Calculated properties

compound, symmetry, theory, colour parameter L*, a* coordinate in CIELAB color space, CIE b*, chroma C*
TiTaFe2, P4/mmm, r²SCAN, 78, 1, 1, 1